DFT results

Within TM, AgAuIn₂Ni₆ [Cm, No. 8] (remark: doubtful: it includes the strain energy of another functional's geometry) is found to have a ΔH_mix relative to AgNi₃In (P-1) and AuNi₃In (P-1) of -2.744 meV atom⁻¹.